Computed values

DFT-HSE06 run on α-quartz SiO2 (space group P3221), Ga on Si's site next to S on O's site, charge 0, spin 1/2, about C1 symmetry, nucleus: O with 2 Si at 1.61 to 1.62 Å, 3.07 Å from the atom with the most spin finished: principal ¹⁷O hyperfine value (smallest in size) = -2.07 MHz, principal ¹⁷O hyperfine value (middle in size) = -2.09 MHz, principal ¹⁷O hyperfine value (largest in size) = -6.79 MHz, core-polarization part of the isotropic ¹⁷O hyperfine coupling = 1.03 MHz
DFT-HSE06 run on baddeleyite-type HfO₂, Y at the Hf position paired with the Cu interstitial, charge -1, spin 1/2, about C1 symmetry, nucleus: Hf with 7 O at 2.04 to 2.26 Å, 4.28 Å from the atom with the most spin (remark: hardly checked against measurements for such a metal; this charge is never the stable one; the orbital term is left out, and may be large; the isotropic part lacks core polarization) finished: isotropic ¹⁷⁷Hf hyperfine coupling a = 40.4 MHz, axial ¹⁷⁷Hf hyperfine coupling b (A∥ = a + 2b) = 1.25 MHz